amorphous Si3N4 surface with 4.3 NH2 nm⁻² and 4.3 NH nm⁻², reaction N-H* + Hf(OtBu)4 → N-Hf(OtBu)3* + tBuOH (Hf(OtBu)4 = tetrakis(tert-butoxo)hafnium) at a full inhibitor layer of acetic acid (bound by AcOH + NH2* → C2H3O2* + NH3; 4.3 per nm²), 1.16 nm² supercell, gas pressure 10 Pa by transition-state theory on optB88-vdW//r2SCAN+rVV10 (remark: not checked against measurements; from a constrained structure, not a true saddle; its edge-sharing tetrahedra may be unusually reactive; one patch of a glass that a learned potential made; the slab has a lower form; with estimated vibrations) → log10 of the reaction probability per impingement at T = 250 °C -23.1
an extra Li atom in amorphous silicon oxycarbide with 9% C and no H, charge +1, mean over cells by DFT-r2SCAN (remark: the glass is a bond-switching model) → Bader charge of Li at the start of migration 0.92 e, total spin moment at the initial state (IS) of the hop 0 μB, nearest-neighbor distance of Li in the initial state of migration 1.93 Å, strain energy of the amorphous host at the initial state of the hop 0.55 eV
O guest atom in an interstitial hole of the asymmetric 86° (8 -9 1 5)/(4 -3 -1 -15) grain boundary of A3 (hcp) Ru, site ranked 3 of 143 by stability with a machine-learned interatomic potential (1 = most stable), 0.97 solute atoms/nm² by DFT-PBEsol (remark: not checked against measurements) → segregation energy E_seg, referenced to the lowest-energy site in bulk Ru (negative means segregation is favorable) -2.08 eV
dissociation of adsorbed CH3F into adsorbed CH3 and F on the Ni/Si-terminated NiSi(111) surface by rev-vdW-DF2 (remark: a structure isn't fully relaxed) → r(C···F) of the scissile bond in the transition structure 1.84 Å, ν_imag of the transition state (magnitude, slab frozen) 384 cm-1, q_Bader(ads) at the TS -0.40 e, ΔZPE‡ (forward) -0.09 eV
amorphous InGaZnO4 of low density (5.24 g/cm³), O atom (bonded to 2 In, 1 Ga and 1 Zn; 3.44 Å from the defect) at interstitial H (charge -1; as H on metal; nearest metals Zn at 1.8 Å, In at 1.9 Å, In at 2.8 Å, Ga at 2.8 Å and In at 3.1 Å) by LAK on r2SCAN geometries (remark: such values missed their lab check; a learned potential made the glass; usually not the lowest form at this charge; the sign means little, as η is near 1) → nuclear quadrupole coupling constant C_Q of ¹⁷O -1.93 MHz
Al at the coincidence interface of Cu(111) with Ta-terminated rock-salt TaN(111), one solute atom per 0.72 nm², matched at 13:9 surface cells, rotated by 13.9°, TaN strained by -2.3% and -2.3% by DFT-r2SCAN (remark: not checked against measurements; an idealized interface, with no sites tried inside the TaN; the partner has distorted) → solute segregation energy to the lowest-energy site from a substitutional site in bulk Cu (negative if bound) -0.19 eV
gas-phase reaction TeH(nPr) → TeH2 + propene by r2SCAN-D4//PBE0-D3(BJ) (remark: not checked against measurements) → ΔH‡ (298 K), one step 187.7 kJ/mol
hydroxylated m-ZrO2(-111) slab carrying 4.5 bridging OH per nm², MoO2Cl2 adsorbed on a full inhibitor layer of trimethoxy(propyl)silane (bound by Si(nPr)(OMe)3 + H* → SiC5H13O2* + CH4O; 2.3 per nm²), less one molecule per cell,, in-plane cell area 1.33 nm² by transition-state theory on r2SCAN+rVV10 (remark: not checked against measurements; with estimated vibrations) → activation energy of non-dissociative desorption at 400 °C (Arrhenius) 2.44 eV, log10 of the frequency factor for molecular desorption in s⁻¹ at 400 °C 18.7, decadic logarithm of the molecular desorption rate constant in s⁻¹ at 250 °C -4.9, decadic logarithm of the molecular desorption rate constant in s⁻¹ at 400 °C 0.4, decadic logarithm of the molecular desorption rate constant in s⁻¹ at 550 °C 3.7
elementary step *SiBrI → *SiBr + *I on the Si/Ti-terminated (131) facet of TiSi2 (C54 structure, a < b < c) by RPBE//rev-vdW-DF2 (remark: not checked against measurements; a bond is so stretched that an adsorbate may be little more than its pieces) → ΔE_r (each adsorbed species calculated separately) 0.36 eV
the reaction acac* + HCOOH* → Hacac* + HCOO* on Rh(111), Hacac: acetylacetone (enol), acac: acetylacetonate by harmonic transition-state theory on RPBE//rev-vdW-DF2 → log₁₀(k_1/s⁻¹), forward step, per site with θ = 1 for each adsorbed reactant, T = 200 °C 10.0, log₁₀(k_1/s⁻¹), forward step, per site with θ = 1 for each adsorbed reactant, T = 300 °C 10.4, log₁₀(k_1/s⁻¹), forward step, per site with θ = 1 for each adsorbed reactant, T = 400 °C 10.6, log10 k_b (s⁻¹ per site, unit coverages) at 300 °C 8.6
single Sc atom on freestanding pristine graphene by HSE06+rVV10 on r2SCAN+rVV10 geometries (remark: not checked against measurements; assumes that the spin changes freely) → through-sheet diffusion barrier from where the atom lands 7.76 eV
In-Zn-O in the amorphous phase (In:Zn at. ratio 1:1), In atom (neighbours O at 2.07, 2.09, 2.09, 2.17 and 2.42 Å; nearest metal Zn at 2.88 Å; 4.97 Å from the defect) at an O vacancy (charge +1; the missing O was bonded to 1 In and 3 Zn; nearest metals In at 1.8 Å, Zn at 1.9 Å, Zn at 2.2 Å, Zn at 2.6 Å and Zn at 3.3 Å) by DFT-r2SCAN (remark: a learned potential made the glass; it may ionize in a larger cell; this form is never the stable one in HSE06) → s contribution to the local spin moment in the PAW sphere 0.003 electrons, p component of the local spin magnetization in the PAW sphere 0.001 electrons, d spin density integrated over the atom's PAW sphere 0.001 electrons
gaseous AlH2(NMe2)⁺, doublet, cation of: (dimethylamido)dihydridoaluminium by ωB97X-D3(BJ) → stockholder (Hirshfeld) charge on Al 0.72 e, Hirshfeld charge on each terminal H atom bonded to the central Al -0.11 e, Hirshfeld charge on the NMe2 ligand 0.50 e, Hirshfeld spin population on the Al atom 0.05, spin population (Hirshfeld) of each terminal hydrogen attached to the central aluminum 0, sum of Hirshfeld atomic spin populations over the dimethylamido ligand 0.95
the gas-phase dissociation Ni(O2CH)2 → Ni(O2CH) + O2CH by B2GP-PLYP-D3(BJ)//ωB97X-D3(BJ) (remark: not checked against measurements; a ground state's spin is unsure) → BDE at 0 K 3.91 eV
bare CoSi2(111), ending in a Si-Co-Si trilayer, surface Co atom (bonded to 7 Si, and to Cl of the adsorbate; 0.5 Å below the adsorbate-free surface's top heavy atom) beside reacted Si2Cl6 (split into Cl5Si2 (on Co) and Cl (on Co and Si)), coverage 0.91 per nm² by r2SCAN ΔSCF on r2SCAN+rVV10 geometries (remark: its lab check passed, but had no case like this; other products may be lower) → E_B(Co 2p3/2) − E_B(substrate Co 2p3/2) -0.29 eV, initial-state contribution to the Co 2p3/2 core-level shift relative to the substrate peak -0.10 eV, ΔBE_final(Co 2p3/2) vs. substrate peak -0.19 eV
second transition state in the aqueous cleavage of the Si-N bond of Si(OH)3-N(SiH3)2 (a cluster model of silicon nitride) by HF with H3O⁺, 3 further explicit waters, etchant at 1 mol/L, its parts already together, associative path; at this point: Si-N breaks by B3LYP-D4/C-PCM → d(Si–N) for the bond to the leaving group 2.426 Å, imaginary-mode frequency ν_i (magnitude) 178 cm-1
hydrogen interstitial (H_i) in a-In-Ga-Zn-O with In:Ga:Zn = 10:1:1 by HSE06 (relaxed in HSE06) (remark: a learned potential made the glass; the activation energy is too high, to judge by measurements) → σ(E_m) for long-range migration from the deepest site, over samples, q = +1 0.17 eV
AlI3 [P21/c] by r2SCAN+rVV10//rev-vdW-DF2 (remark: not checked against measurements) → heat of formation (from solid Al and I₂ gas) -1.04 eV per atom
the reaction CH2F2* → CHF2* + H* on Ir(211) by harmonic transition-state theory on rev-vdW-DF2 (remark: this method missed its lab check on barriers) → log10 of the forward rate constant in s⁻¹ at 200 °C 9.2, log10 of the forward rate constant in s⁻¹ at 300 °C 9.6, log10 of the forward rate constant in s⁻¹ at 400 °C 9.9, log10 k_b (s⁻¹ per site, unit coverages) at 300 °C 2.0, log10 of the reaction probability per gas-surface collision at 300 °C -3.2
clean TiN(100), diethyl disulfide adsorbed, in-plane cell area 1.16 nm² by r2SCAN+rVV10 → shortest distance from the molecule's S to the surface's Ti 2.62 Å, Q_Bader(adsorbate) -0.09 e
Hf3Te2 [I4/mmm], r2SCAN structure by HSE06 + Boltzmann transport with a constant mean free path (remark: the same calculation in r2SCAN missed its lab check; without dispersion, so weakly bound layers or chains may lie too far apart; so anisotropic that a polycrystal's value can lie far from the mean) → weak-field ordinary Hall coefficient at 295 K with the magnetic field along the a axis 8.20 ×10⁻¹⁰ m³/C, weak-field ordinary Hall constant at 295 K for a c-axis field (positive if hole-like) -2.98 ×10⁻¹⁰ m³/C, directional mean of the ordinary Hall coefficient for ω_cτ ≪ 1 at 295 K (R_H < 0 for electrons) 4.47 ×10⁻¹⁰ m³/C
amorphous SiO2 surface bearing 4.1 OH groups per nm², reaction O-H* + MoO2Cl2 → O-MoO2Cl* + HCl at a full inhibitor layer of 1,3-dimethylimidazol-2-ylidene (bound by IMe + H* → C5H9N2*; 0.7 per nm²), 1.45 nm² supercell, gas pressure 10 Pa by transition-state theory on ωB97M-V//r2SCAN+rVV10 (remark: not checked against measurements; one patch of a glass that a learned potential made; the slab has a lower form; with estimated vibrations) → activation energy of the reaction from the adsorbed state, from the local Arrhenius slope at 400 °C 1.34 eV, log10 of the forward rate constant from the adsorbed state (s⁻¹) at 400 °C 3.2, decadic logarithm of the reverse reaction rate constant, k in s⁻¹, at 400 °C 11.5, log10 of the reaction probability per impingement at T = 400 °C -3.1
an O vacancy near the interface of SiO2 on Si3N4, 0.4 Å into the amorphous SiO2 from interface 1, at a site bonded to 2 Si by TASK (remark: one site in one model; the carrier is trapped on other atoms nearby; the same calculation in HSE06 missed its lab check) → 0/-1 CTL referenced to the VBM of amorphous Si3N4 2.80 eV, -1/-2 CTL referenced to the VBM of amorphous Si3N4 3.39 eV
C2O4²⁻ in aqueous solution, singlet; ligand, in any protonation state: oxalate by B3LYP-D4/C-PCM with 12 explicit outer waters → mean count of donated hydrogen bonds to outer-sphere water 0.0, mean number of H-bonds accepted by the solute from the outer waters 8